Calculated properties

## triclinic Li2BeSiTe4 [P1, #1]
r²SCAN results
harmonic average of the effective mass of holes over crystal directions: 0.648 mₑ

## monoclinic Au2HgSiS3Se [Cm, #8], in the unit cell of Ag2HgSiS3Se
LDA results
harmonic average of the effective mass of holes over crystal directions: 0.344 mₑ